Computed values

Ca2CuGa3Ge4 (space group P-4m2) by DFT (r2SCAN) -> real part of the relative permittivity at 633 nm 5.4, dielectric loss factor ε″ at 633 nm wavelength 23